crystal  system  theory  remark  Arrhenius activation energy of the reaction from the adsorbed state at 250 °C [eV]  log10(ν / s⁻¹) of the reaction out of the adsorbed state at 250 °C  log10 of the surface reaction rate constant relative to the adsorbed state, k in s⁻¹, T = 250 °C  log10 of the rate constant of the reverse reaction in s⁻¹ at 250 °C  log10 of the gross forward rate per site in s⁻¹ at 250 °C, not corrected for the reverse reaction
amorphous SiO2 surface bearing 4.1 OH groups per nm²  reaction O-H* + Ru(C6H6)(chd) → O-Ru(C6H6)(chd·H)* (Ru(C6H6)(chd) = (benzene)(1,3-cyclohexadiene)ruthenium) at a full inhibitor layer of acetic acid (bound by AcOH + OH* → C2H3O2* + H2O; 3.4 per nm²), less one molecule per cell,, cell footprint 1.45 nm², gas pressure set to 10 Pa  transition-state theory on r²SCAN+rVV10  not checked against measurements; a spectator ligand has slipped on or left its metal; an unconfirmed saddle; one patch of a glass that a learned potential made; the slab has a lower form; with estimated vibrations  1.56  12.5  -2.5  8.5  -10.2